DFT results

BiAlS2 [P3m1] | r2SCAN+rVV10 | plasma frequency 4.98 eV | root mean square (RMS) electron velocity on the Fermi surface 13.1 ×10⁵ m/s | product of resistivity and mean free path 26.1 ×10⁻¹⁶ Ω m² | minimum unscreened plasma frequency 0.41 eV | max. plasma freq. 6.10 eV | ρλ product along the best axis 17.4 ×10⁻¹⁶ Ω m²
La3Ni2Si4 [C2/m, #12] | r2SCAN | Ni–Si nearest-neighbor distance 2.28 Å | minimum La–La interatomic distance 3.08 Å | La–Si nearest-neighbor distance 3.11 Å
GdAg2 [I4/mmm, #139] | r2SCAN | ρ × λ (worst axis) 22.5 ×10⁻¹⁶ Ω m²
gamma-Ag3SI | r2SCAN+SOC | r²SCAN energy gap with spin-orbit interaction 0.84 eV [experiment: Ag3SI (β, Pm-3m): optical gap = 1.11 eV (298 K, annealed, photoacoustic spectroscopy)]
YScPt2 [P2_1/m, #11] | r2SCAN | elastic constant C44 55.7 GPa | elastic constant C55 37.5 GPa | elastic constant C66 48.6 GPa | elastic constant C15 5.5 GPa | elastic constant C25 1.2 GPa | elastic constant C35 22.0 GPa
AgCuSe [Cmcm, #63] | r2SCAN | shear elastic modulus 14.9 GPa | Young's modulus 40.3 GPa | ν 0.35 | density 6.92 g cm⁻³ | bulk modulus 38.1 GPa | universal anisotropy index A^U 1.9 [experiment: AgCuSe (eucairite): density = 7.887 g/cm³ (X-ray density)]
Rb2NaUCl8 [P2/m, #10] | r2SCAN+U | calculated smallest valence-to-conduction band separation at the same k-point 1.19 eV | bandgap calculated with spin–orbit coupling (SOC) 1.03 eV
filled skutterudite SrPt4Ge12 | r2SCAN | imaginary part of the interband dielectric function at 0.5 eV 135 | imaginary part of the interband dielectric function at 0.75 eV 73 | imaginary part of the interband dielectric function at 1 eV 59 | imaginary part of the interband dielectric function at 1.25 eV 30 | imaginary part of the interband dielectric function at 1.5 eV 14 | imaginary part of the interband dielectric function at 2 eV 12